Calculated properties

- alpha-Al$_{2}$O$_{3}$ [R-3c], Sn$_{Al}$ defect, charge state +1: HSE06 (partly with r²SCAN force constants) + T-matrix (remark: not checked against measurements; the defect's scattering is probably a little low; a weak resonance can come from the cell's size) resonance frequency for phonon scattering 4.7 THz
- Cu$_{2}$O(100) surface bearing 5.6 bridging OH groups per nm², representing the native oxide of copper, H2O adsorbed on a full inhibitor layer of butanethiol (bound by BuSH + OH* → C4H9S* + H2O; 5.6 per nm²), 10 Pa gas pressure, 1.43 nm² cell: transition-state theory on HSE06-D3(BJ)//r²SCAN+rVV10 (remark: r2SCAN+rVV10 missed its lab check on layers' densities and losses) log₁₀ of the equilibrium fractional surface coverage of the undissociated molecule at 250 °C, reactions excluded -8.2
- clean (0001) surface of ruthenium, surface Ru atom (bonded to 9 Ru, and to Al of the adsorbate; level with the adsorbate-free surface's top heavy atom; one of 2 alike) beside reacted AlMeCl2 (split into CH3AlCl (on Ru) and Cl (on Ru)), surface coverage 0.99 nm⁻²: r²SCAN ΔSCF on r²SCAN+rVV10 geometries (remark: its lab check passed, but had no case like this; other products may be lower) Ru 3d5/2 core-electron binding energy (CEBE) from E$_{F}$ on a scale anchored to one measured line 279.46 eV, ruthenium 3d5/2 core-electron binding energy shift (ΔCEBE) from the same level in the substrate -0.53 eV, Ru 3d5/2 XPS shift due to initial-state effects, measured from the substrate's own peak -0.48 eV, final-state (screening) contribution to the Ru 3d5/2 binding energy shift from the substrate line -0.05 eV
- β-Si$_{3}$N$_{4}$ (0001) surface with NH$_{2}$ and NH densities of 6.0 and 6.0 nm⁻², respectively, reaction N-H* + MoF6 → N-MoF5* + HF (first ligand exchange), surface supercell of 1.50 nm²: r²SCAN+rVV10 (remark: not checked against measurements) adsorption energy before reaction (negative if bound) -1.08 eV
- mixed H/I-terminated Si(111), made from the one-H-per-top-Si-atom surface by replacing 2.6 H per nm² with I, cell area 1.15 nm²: r²SCAN+rVV10 back bonds broken per computational cell 0.0
- monoclinic Al7 N8 Sc1 [Cm], Sb$_{Al}$ defect, chemically ordered alloy, host site 2a with 4-fold N coordination, d$_{avg}$ = 1.91 Å, in the growth limit that most favors the defect, μ_Sb = 0 eV and μ_Al = -2.23 eV vs. the elements: r²SCAN with HSE06 band edges (remark: the host itself is unstable; the chemical potentials are unsure; an unsure finite-size correction; not checked against measurements) defect formation energy at the valence band maximum (q = -4) 24.11 eV
- amorphous InGaO_x (In/Ga = 2/1), O atom (bonded to 2 In and 1 Ga at 1.80 to 2.19 Å), melt-quench model no. 1, without defects: HSE06 on r²SCAN geometries (remark: such values missed their lab check; a learned potential made the glass) C_Q (e²qQ/h) of ¹⁷O 5.32 MHz
- aqueous conversion of [Bi(HO2)2(H2O2)(OH)] (distorted seesaw, singlet, ligand bound by 2 O and 1 OH, protonated at O ×3 and coordinated O) to [Bi(HO2)2(H2O2)(OH)(H2O)] (square pyramidal, singlet, ligand bound by 2 O and 1 OH, protonated at O ×3 and coordinated O), balanced by liquid water; ligand, in any protonation state: peroxide: PBE0-D3(BJ)/SMD//B3LYP-D4 with no outer waters (remark: not checked against measurements) standard-state Gibbs free energy change (25 °C) 14.6 kJ mol⁻¹
- C$_{2}$H$_{5}$/RuAl(100) adlayer system with Al termination, A = 1.07 nm²: RPBE//rev-vdW-DF2 (remark: not checked against measurements) average formation energy per adsorbed species at 0.9 per square nanometre, relative to CH$_{4}$ and H$_{2}$ in the gas phase 1.27 eV, average formation energy per adsorbed species at 2.8 per square nanometre, relative to CH$_{4}$ and H$_{2}$ in the gas phase 1.33 eV, average formation energy per adsorbed species at 3.7 per square nanometre, relative to CH$_{4}$ and H$_{2}$ in the gas phase 1.36 eV, average formation energy per adsorbed species at 4.7 per square nanometre, relative to CH$_{4}$ and H$_{2}$ in the gas phase 1.47 eV, average formation energy per adsorbed species at 5.6 per square nanometre, relative to CH$_{4}$ and H$_{2}$ in the gas phase 1.60 eV, average formation energy per adsorbed species at 6.5 per square nanometre, relative to CH$_{4}$ and H$_{2}$ in the gas phase 1.81 eV
- amorphous InGaO_x (In/Ga = 3/1), In atom (with a share of the trapped electrons; neighbours O at 2.08, 2.12, 2.27 and 2.29 Å; nearest metal In at 3.04 Å; 1.71 Å from the defect) at an O vacancy (charge 0; the missing O was bonded to 3 In; nearest metals In at 1.7 Å, In at 2.0 Å, In at 2.1 Å, In at 3.7 Å and In at 3.7 Å): HSE06 on r²SCAN geometries (remark: such values missed their lab check, which had only other elements; a learned potential made the glass; the structure isn't a minimum in HSE06; it may ionize in a larger cell) C_Q(¹¹⁵In) 302 MHz, asymmetry parameter of the nuclear quadrupole interaction 0.72
- self-trapped holes (a peroxide at charge +2) in amorphous In-Ga-Zn oxide (In:Ga:Zn = 4:1:1), on atoms within a few Å of an O site at the top of the valence band, originally bonded to Zn at 1.91 Å, Zn at 1.91 Å, In at 2.12 Å, Fermi level at the conduction band minimum, against the perfect film: HISS (remark: a learned potential made the glass; not checked against measurements, and a related check on crystals missed; one site in one model) formation energy at charge +2 3.43 eV
- alpha-PdBi2 [C2/m], r2SCAN structure, axes b < c < a: LAK + Boltzmann transport with a constant mean free path (remark: the same calculation in r2SCAN missed its lab check) directional mean of the ordinary Hall coefficient for ω$_{cτ}$ ≪ 1 at 295 K (R$_{H}$ < 0 for electrons) 2.10 ×10⁻¹⁰ m³/C
- (101) surface of α-cristobalite SiO$_{2}$ with 4.9 NH$_{2}$ groups per nm², band of the umbrella of CH3 bonded to Si (3 modes per cell) at the reacting site after the step N-H* + SiMe3(NMe2) → N-SiMe3* + HNMe2, simulation cell of 1.6 nm²: r²SCAN+rVV10 (remark: not checked against measurements; one of several forms of this termination; the product may have lower forms) IR intensity per cell with the field normal to the surface 25 km/mol
- V adatom on D0_22 Al$_{3}$V(001) (Al-terminated), non-reconstructed surface, lowest-γ termination: RPBE (remark: the same calculation in r2SCAN missed its lab check on pure metals' adatoms; its lowest form is V on Al's site plus Al adatom; may not be converged with the cell's size; uses lower magnetic states in which it wasn't relaxed; this ideal face wouldn't be stable in equilibrium) hopping barrier 1.63 eV, effective diffusion barrier, formation energy plus migration barrier, stoichiometric crystal at 300 °C 2.60 eV, saddle-point energy relative to the unreconstructed defect 0.58 eV
- SiH$_{2}$Cl$_{2}$ on the mono-H-terminated diamond(100)-(2×1) surface, one H per dimer atom, non-dissociative adsorption, θ = 0.99 nm⁻²: r²SCAN+rVV10 E$_{def}$,surf 0.00 eV, E(adsorbate in adsorbed geometry) − E(relaxed free adsorbate) 0.00 eV, interaction energy of the deformed adsorbate and surface -0.31 eV, E$_{ads}$,nl (nonlocal dispersion part of the adsorption energy) -0.24 eV, change in zero-point energy upon adsorption 0.01 eV, largest harmonic wavenumber of the adsorbed species 2282 1/cm
- hexagonal B2 Ti1 [P6/mmm], interstitial Co diffusion: DFT-r2SCAN (remark: not checked against measurements; may not be converged with the cell's size) highest saddle-point energy along the Co diffusion path relative to bulk Co 7.41 eV
- gaseous Zr(NH2), name: amidozirconium: PBE0-D3(BJ)//ωB97X-D3(BJ) (remark: not checked against measurements; a ground state's spin is unsure) ionisation energy (vertical) 5.91 eV, adiabatic ionization potential 5.89 eV, adiabatic electron affinity (EA_a) 0.58 eV
- MoO(C$_{2}$H$_{5}$)Cl$_{3}$(ads) → MoO(C$_{2}$H$_{4}$)Cl$_{3}$(ads) + H(ads) on the Mo(110) surface: rev-vdW-DF2 (remark: this method puts whole depositions too far uphill) reaction energy with each species adsorbed separately -0.89 eV
- elementary step COH* → OH* + C* on TiN(100) with mixed N/Ti termination: RPBE//rev-vdW-DF2 reaction barrier measured from the adsorbed reactant 0.40 eV
- reaction RhI(a) → Rh(a) + I(a) on RhAl(110) with a mixed Al/Rh termination: rev-vdW-DF2 breaking Rh-I bond distance at the TS 3.54 Å, absolute value of the transition-state imaginary frequency, frozen slab 29 1/cm, net Bader charge of the adsorbate at the transition state -1.35 e, ΔE$_{ZPE}$‡ for the forward reaction -0.01 eV
- reaction H2* → 2 H* on Al/Sc-terminated Al3Sc(111) precovered with 13.8 N per nm², A = 1.16 nm²: RPBE//rev-vdW-DF2 (remark: the surface itself rearranges; the layer rearranges into a lower form than its reference; counts from the reactant's rearranged layer; the layer is metastable) reaction barrier measured from the adsorbed reactant 0.97 eV, transition-state energy relative to the separately adsorbed products 2.18 eV
- hexagonal B2 Ta1 [P6/mmm], interstitial Cu diffusion: optB86b-vdW on r²SCAN geometries (remark: not checked against measurements) migration barrier in all three dimensions 3.32 eV, highest saddle-point energy along the Cu diffusion path relative to bulk Cu 9.13 eV, E$_{int}$ − E$_{min}$, with E$_{int}$ for the true interstitial and E$_{min}$ for the lowest-energy form, on a host site 3.05 eV, E$_{m}$ for the direct interstitial mechanism, solute never residing on a host site 0.27 eV
- amorphous InZnO_x (In/Zn = 1/1), O atom (bonded to 1 In and 3 Zn at 1.93 to 2.12 Å), melt-quench model no. 3, without defects: DFT-r2SCAN (remark: such values missed their lab check; a learned potential made the glass) C_Q (e²qQ/h) of ¹⁷O 2.84 MHz, asymmetry parameter of the nuclear quadrupole interaction 0.25
- the aqueous oxidation of the Si-Si bond of Si(OH)3-SiH3 (a cluster model of silicon) by H2O2, 6 further explicit waters, etchant at 1 mol/L, multistep oxidation: PBE0-D3(BJ)/SMD//B3LYP-D4 (remark: this method missed its lab check; in ωB97M-V/SMD it lies below a neighboring minimum, so is no barrier from that side) Gibbs free energy difference ΔG at 25 °C of transition state 1 (Si-O formation accompanied by H transfer) with respect to the sum of the isolated reactants 65.7 kJ mol⁻¹